DFT results

Q: What does r²SCAN-D4//ωB97X-D3(BJ) give for the gas-phase dissociative ionization e⁻ + CFBr2I → CFBrI⁺ + Br + 2 e⁻?
A: The thermochemical threshold at 0 K is 10.18 eV.